Task: estimate the drift-diffusion with HSE06 capture coefficients and radiative matrix elements result for the Ba impurity in a 10 nm Al₇Ga₁₄In₁₅N₃₆ layer.
Answer: log₁₀ of the internal quantum efficiency ηi at J = 10 A/cm² -0.392 %